When [VOCl(OH)3]²⁻(aq) (distorted trigonal bipyramidal, doublet) is calculated with ωB97M-V/SMD//B3LYP-D4 with no outer waters, the vanadium–chlorine Wiberg bond order (WBO) is 0.37, the Wiberg bond index for V–O(oxido) is 1.76, the smallest Wiberg bond order among the V–OH bonds is 0.58 and the maximum vanadium–hydroxide bond order (Wiberg) is 0.59.
When [VOCl(OH)2(H2O)]⁻(aq) (trigonal bipyramidal, doublet) is calculated with ωB97M-V/SMD//B3LYP-D4 with no outer waters, the vanadium–chlorine Wiberg bond order (WBO) is 0.50, the Wiberg bond index for V–O(oxido) is 1.85, the Wiberg index W_V–OH is 0.64 and the V–OH2 Wiberg bond index is 0.26.